aqueous-phase scission of the silicon–oxygen bond in SiF3-OSi(OSiH3)3 (a molecular model for SiO2) by the OH⁻ ion (3 further explicit waters, etchant at 1 mol/L, associative path) was studied in LC-ωPBE-D3(BJ)/SMD//B3LYP-D4 (remark: this method missed its lab check; the change with temperature is unreliable), where its log10 of the Eyring rate per bond in s⁻¹ (80 °C, 1 mol/L of etchant) equals 2.7.
Within ωB97M-V/C-PCM//B3LYP-D4, aqueous-phase scission of the silicon–oxygen bond in Si(OH)3-OSi(OH)3 (a molecular model for SiO2) by the OH⁻ ion (2 further explicit waters, etchant at 1 mol/L, associative path) (remark: this method missed its lab check; the change with temperature is unreliable) is found to have a log10 of the Eyring rate per bond in s⁻¹ (80 °C, 1 mol/L of etchant) of 6.1.
the aqueous cleavage of the Si-O bond of Si(OSiH3)3-OH (a cluster model of SiO2) by acetic acid (3 further explicit waters, etchant at 1 mol/L, associative path) was studied in ωB97M-V/C-PCM//B3LYP-D4 (remark: this method missed its lab check; the change with temperature is unreliable), where its log10 of the Eyring rate per bond in s⁻¹ (80 °C, 1 mol/L of etchant) equals 1.3.
the H3O⁺-assisted aqueous reaction of HF with the low-k SiOCH model cluster Si(CH3)(OH)2-OSi(OH)3 that breaks the Si–O bond (3 further explicit waters, etchant at 1 mol/L, its parts already together, associative path) was studied in PBE0-D3(BJ)/SMD//B3LYP-D4 (remark: this method missed its lab check; the change with temperature is unreliable), where its log10 of the Eyring rate per bond in s⁻¹ (80 °C, 1 mol/L of preassociated etchant) equals 2.7.
aqueous-phase Si–Cl bond scission in SiH3-Cl by water (aided by HF) (3 further explicit waters, etchant at 1 mol/L, associative path) was studied in PBE0-D3(BJ)/SMD//B3LYP-D4 (remark: this method missed its lab check; the change with temperature is unreliable), where its log10 of the Eyring rate per bond in s⁻¹ (80 °C, 1 mol/L of etchant) equals 7.4.
Within PBE0-D3(BJ)/SMD//B3LYP-D4, the aqueous cleavage of the Si-Si bond of SiH2(OH)-SiH2CH3 (a cluster model of carbon-doped silicon) by HF (3 further explicit waters, etchant at 1 mol/L, associative path) (remark: this method missed its lab check; the change with temperature is unreliable) is found to have a log10 of the Eyring rate per bond in s⁻¹ (80 °C, 1 mol/L of etchant) of -3.7.
Within LC-ωPBE-D3(BJ)/SMD//B3LYP-D4, the aqueous cleavage of the Si-Si bond of SiH2(OH)-Si(SiH3)3 (a cluster model of silicon) by F⁻ (3 further explicit waters, etchant at 1 mol/L, associative path) (remark: this method missed its lab check; the change with temperature is unreliable; B3LYP-D4 and ωB97M-V disagree, so the saddle may be misplaced) is found to have a log10 of the Eyring rate per bond in s⁻¹ (80 °C, 1 mol/L of etchant) of 2.1.
Within LC-ωPBE-D3(BJ)/SMD//B3LYP-D4, the cleavage of the Si–Ge bond by aqueous F⁻ in the SiHF2-GeH3 cluster model of SiGe (3 further explicit waters, etchant at 1 mol/L, associative path) (remark: this method missed its lab check; the change with temperature is unreliable; ωB97M-V's barriers for Ge and SiGe are far above those from measured etch rates) is found to have a log10 of the Eyring rate per bond in s⁻¹ (80 °C, 1 mol/L of etchant) of 2.5.
the aqueous reaction in which the ClO⁻ anion oxidizes the silicon–germanium bond of the SiGe model cluster Si(GeH3)(OH)2-GeH3 (3 further explicit waters, etchant at 1 mol/L, multistep oxidation) was studied in ωB97M-V/C-PCM//B3LYP-D4 (remark: this method missed its lab check; the change with temperature is unreliable; ωB97M-V's barriers for Ge and SiGe are far above those from measured etch rates), where its log10 of the Eyring rate per bond in s⁻¹ (80 °C, 1 mol/L of etchant) equals 5.5.
aqueous-phase rupture of the Ge–N linkage in Ge(OH)3-NH2, a molecular model of surface-oxidised germanium nitride, by water alone (3 further explicit waters, in pure water, associative path) was studied in ωB97M-V/C-PCM//B3LYP-D4 (remark: this method missed its lab check; the change with temperature is unreliable), where its log10 of the Eyring rate per bond in s⁻¹ (80 °C, in pure water) equals 5.1 and its log10 of the Eyring rate per bond in s⁻¹ (160 °C, in pure water) equals 4.8.
Within r2SCAN-D4/SMD//B3LYP-D4, HF-mediated Si–O bond scission in the SiO2 model cluster Si(OSiH3)(OH)2-OH in water (3 further explicit waters, etchant at 1 mol/L, associative path) (remark: this method missed its lab check; the change with temperature is unreliable) is found to have a log10 of the Eyring rate per bond in s⁻¹ (80 °C, 1 mol/L of etchant) of 4.2.
Within LC-ωPBE-D3(BJ)/SMD//B3LYP-D4, the aqueous cleavage of the Ge-Ge bond of GeH2(GeH3)-GeH3 (a cluster model of germanium) by acid hydrolysis with H3O⁺ (3 further explicit waters, etchant at 1 mol/L, direct path with no adduct) (remark: this method missed its lab check; the change with temperature is unreliable; ωB97M-V's barriers for Ge and SiGe are far above those from measured etch rates) is found to have a log10 of the Eyring rate per bond in s⁻¹ (80 °C, 1 mol/L of etchant) of -18.4 and a log10 of the Eyring rate per bond in s⁻¹ (160 °C, 1 mol/L of etchant) of -14.4.
Within LC-ωPBE-D3(BJ)/SMD//B3LYP-D4, the aqueous oxidation of the Ge-Si bond of Ge(SiH3)(OH)2-SiH3 (a cluster model of SiGe) by H2O2 with HCl (3 further explicit waters, etchant at 1 mol/L, its parts already together, multistep oxidation) (remark: this method missed its lab check; the change with temperature is unreliable; ωB97M-V's barriers for Ge and SiGe are far above those from measured etch rates) is found to have a log10 of the Eyring rate per bond in s⁻¹ (80 °C, 1 mol/L of preassociated etchant) of -5.3.
the aqueous cleavage of the Hf-O bond of Hf(OH)3-OZr(OH)3 (a cluster model of doped or mixed HfO2) by acid hydrolysis with H3O⁺ (3 further explicit waters, etchant at 1 mol/L, hydrolysis) was studied in r2SCAN-D4/SMD//B3LYP-D4 (remark: this method missed its lab check; the change with temperature is unreliable; the metal has fewer neighbors than in many solids, so may react far more easily than its film; the metal may hold too few waters; ωB97M-V's barriers on metals are below measured ones; forms with a further bridge, which can be much lower, were left out), where its log10 of the Eyring rate per bond in s⁻¹ (80 °C, 1 mol/L of etchant) equals 4.9 and its log10 of the Eyring rate per bond in s⁻¹ (160 °C, 1 mol/L of etchant) equals 6.3.
Within PBE0-D3(BJ)/SMD//B3LYP-D4, the aqueous cleavage of the Si-H bond of Si(AsH2)(SiH3)(OH)-H (a cluster model of silicon with arsenic) by OH⁻ (3 further explicit waters, etchant at 1 mol/L, associative path) (remark: this method missed its lab check; the change with temperature is unreliable) is found to have a log10 of the Eyring rate per bond in s⁻¹ (80 °C, 1 mol/L of etchant) of 3.6.
the aqueous cleavage of the Si-N bond of Si(OH)3-NHSiH3 (a cluster model of silicon nitride) by HF2⁻ (3 further explicit waters, etchant at 1 mol/L, associative path) was studied in r2SCAN-D4/SMD//B3LYP-D4 (remark: this method missed its lab check; the change with temperature is unreliable; ωB97M-V's Si-N barriers are far below those from measured etch rates), where its log10 of the Eyring rate per bond in s⁻¹ (80 °C, 1 mol/L of etchant) equals 5.3.
the aqueous reaction SiH2(SiH3)-OH + H3PO4 (Si–O cleavage, silicon cluster model) (3 further explicit waters, etchant at 1 mol/L, associative path) was studied in r2SCAN-D4/SMD//B3LYP-D4 (remark: this method missed its lab check; the change with temperature is unreliable), where its log10 of the Eyring rate per bond in s⁻¹ (80 °C, 1 mol/L of etchant) equals 4.1 and its log10 of the Eyring rate per bond in s⁻¹ (160 °C, 1 mol/L of etchant) equals 4.1.
Within LC-ωPBE-D3(BJ)/SMD//B3LYP-D4, the aqueous cleavage of the Si-Si bond of SiH2(OH)-SiH(SiH3)2 (a cluster model of silicon) by HF (3 further explicit waters, etchant at 1 mol/L, associative path) (remark: this method missed its lab check; the change with temperature is unreliable) is found to have a log10 of the Eyring rate per bond in s⁻¹ (80 °C, 1 mol/L of etchant) of -1.7.
Within ωB97M-V/C-PCM//B3LYP-D4, aqueous-phase Si–Cl bond scission in SiCl3-Cl by water (aided by HF) (3 further explicit waters, etchant at 1 mol/L, associative path) (remark: this method missed its lab check; the change with temperature is unreliable) is found to have a log10 of the Eyring rate per bond in s⁻¹ (80 °C, 1 mol/L of etchant) of 2.0.
Within r2SCAN-D4/SMD//B3LYP-D4, SiH2(GeH3)–GeH3 + H2O (aqueous Si–Ge cleavage assisted by HF, SiGe cluster model) (3 further explicit waters, etchant at 1 mol/L, direct path with no adduct) (remark: this method missed its lab check; the change with temperature is unreliable; ωB97M-V's barriers for Ge and SiGe are far above those from measured etch rates) is found to have a log10 of the Eyring rate per bond in s⁻¹ (80 °C, 1 mol/L of etchant) of -6.0.
Si–O bond cleavage by aqueous HF2⁻ at Si(OH)2-O in the Si(OH)2O(SiH2O) ring (a cluster model of strained SiO2) (3 further explicit waters, etchant at 1 mol/L, associative path) was studied in PBE0-D3(BJ)/SMD//B3LYP-D4 (remark: this method missed its lab check; the change with temperature is unreliable), where its log10 of the Eyring rate per bond in s⁻¹ (80 °C, 1 mol/L of etchant) equals 8.0.
the aqueous oxidation of the Si-Si bond of Si(GeH3)(SiH3)(OH)-SiH3 (a cluster model of SiGe) by HO2⁻ (3 further explicit waters, etchant at 1 mol/L, multistep oxidation) was studied in r2SCAN-D4/SMD//B3LYP-D4 (remark: this method missed its lab check; the change with temperature is unreliable), where its log10 of the Eyring rate per bond in s⁻¹ (80 °C, 1 mol/L of etchant) equals 7.1.
Within DLPNO-CCSD(T)/CBS//B3LYP-D4 plus ωB97M-V/SMD solvation, the cleavage of the Si–O bond in Si(OH)3-OH by aqueous HF (no further explicit waters, etchant at 1 mol/L, associative path) (remark: this method missed its lab check; the change with temperature is unreliable) is found to have a log10 of the Eyring rate per bond in s⁻¹ (80 °C, 1 mol/L of etchant) of -3.7.
the cleavage of the Si–Cl bond in the SiH(SiH3)2–Cl cluster model of halogen-etched silicon by HF2⁻ in aqueous solution (3 further explicit waters, etchant at 1 mol/L, associative path) was studied in ωB97M-V/C-PCM//B3LYP-D4 (remark: this method missed its lab check; the change with temperature is unreliable; rough, as its top isn't a saddle), where its log10 of the Eyring rate per bond in s⁻¹ (80 °C, 1 mol/L of etchant) equals 6.6.